pyrrole adsorbed on bare α-Al2O3(0001), coverage 0.73 per nm², intact by RPBE-D3//r²SCAN+rVV10 → adsorption energy (negative if bound) -1.24 eV
Sn(NMe2)4 adsorbed on bare α-quartz SiO2(0001), closed by siloxane bridges, coverage 0.70 per nm², intact by HSE06-D3//r²SCAN+rVV10 (remark: not checked against measurements) → adsorption energy (negative if bound) -0.81 eV
Hf(NEtMe)4 adsorbed on fluorinated monoclinic HfO2(-111), with 18.3 F per nm², coverage 0.76 per nm², intact by ωB97M-V//r²SCAN+rVV10 (remark: not checked against measurements; the surface is metastable, as it has a lower form; a bond of the surface opens) → adsorption energy (negative if bound) -1.64 eV
BH3 adsorbed on Si(100)-(2×1), with one OH and one H on each dimer, and every OH on the same side of the row, coverage 0.85 per nm², intact by HSE06-D3//r²SCAN+rVV10 (remark: not checked against measurements; counts from the monomer, though the vapour can be largely dimers) → adsorption energy (negative if bound) -1.19 eV
BHF2 adsorbed on Mo(111) by optB88-vdW//rev-vdW-DF2 (remark: the same calculation in rev-vdW-DF2 missed its lab check) → adsorption energy E_ads (negative = bound) -1.19 eV, ΔEf (vs. HF(g), BH3(g), H2(g)) -4.20 eV